Simulation summary

According to PBEsol, the (11-20) surface of ordered PbS<sub>0.6</sub>Te<sub>0.4</sub> [R-3m, #166] (t<sub>film</sub> = 8.6 Å) has an average nearest-neighbor distance of 2.794 Å, a slab thickness between the outermost nuclei of 6.873 Å and a shortest interatomic contact of 2.722 Å. According to PBEsol, TbYNi<sub>4</sub> [F-43m, #216] has a unit-cell edge length a of 7.050 Å. According to PBE, the (0001) surface of KMo<sub>3</sub>S<sub>3</sub> [P6<sub>3</sub>/m, #176] (t<sub>film</sub> = 4.4 Å) has a VBM depth below vacuum of 4.08 eV. According to PBEsol, the (100) surface of Fe4Co [C2/m] (10.4 Å film) (remark: doubtful) has a surface energy γ of 3.59 J/m^2.